Computed values

With HSE06 hybrid DFT, we obtain for tetragonal Ta2Co2InSb in P-4m2 (temperature: 300) a lattice part of the thermal conductivity parallel to c at 300 K (Boltzmann transport theory, HSE06 hybrid DFT) of 18.37 W/mK. Calculations on monoclinic lanthanum tantalate with HSE06 hybrid DFT yield a calculated Eg^dir of 5.17 eV. With r2SCAN+U, we obtain for monoclinic gallium vanadate in C2/m an ε_inf of 5.08, a lowest optical phonon frequency of 98 cm^-1, a max. Gamma-point phonon frequency (incl. LO/TO splitting) of 1058 cm^-1, a maximum refractive index n over all polarization directions of 2.43 and a largest principal component of the Born dynamical charge on vanadium of 7.78 e. With r2SCAN+rVV10, we obtain for the (12-32) surface of PrN in R3m a γ_surf of 1.43 J/m².